{"compound": "BiBaSb", "space_group": "P21/m", "method": "r²SCAN+rVV10", "g(E_F) [per eV per atom]": 0.12}
{"compound": "Ca3Cu2Ga7", "space_group": "R-3m", "method": "DFT (r2SCAN)", "g(E_F) [per eV per atom]": 0.33}